Calculated properties

## tetragonal Rb2CuAuCl2Br4(100) slab (No. 139), 7.4 Å film
r2SCAN results
⟨dNN⟩: 2.594 Å
film thickness (nucleus to nucleus): 7.154 Å
shortest interatomic contact: 2.125 Å